Computed values

optB88-vdW on rev-vdW-DF2 geometries run on clean Ru(0001) single-crystal surface, ordered monolayer of the sulfonic acid C4H10O3S (R-SO3H → RSO3* + ½ H2, R = butyl), surface density 4.54 molecules per nm², 2 in each cell (remark: this kind of calculation missed its lab check; such changes were mostly too negative; noisy by about 0.05 eV) finished: change in work function on coating = -3.01 eV
r²SCAN run on a-InGaZnO4 obtained at a quenching rate of 3 K ps⁻¹, Ga atom (bonded to 5 O; 3.47 Å from the defect) at an O vacancy (charge +2; the missing O was bonded to 3 In; nearest metals In at 1.9 Å, In at 2.3 Å, In at 2.3 Å, Ga at 3.0 Å and Ga at 3.5 Å) (remark: such values missed their lab check; a learned potential made the glass) finished: quadrupole coupling C_Q of ⁷¹Ga = 11.6 MHz, field-gradient asymmetry η = 0.72
PBE0-D3(BJ)//ωB97X-D3(BJ) run on gas-phase dissociative ionization e⁻ + PhNHMe → C7H8N (SMILES C[N]c1ccccc1) + H⁺ + 2 e⁻, parent molecule: N-methylaniline finished: thermochemical threshold energy at 0 K = 17.29 eV
rev-vdW-DF2 run on surface-bound RhO(MeNC(Me)NMe) on Rh(111), Me-amd: N,N'-dimethylacetamidinate finished: C-C bond length within the adsorbate = 1.52 Å, Rh-O bond length within the adsorbate = 1.97 Å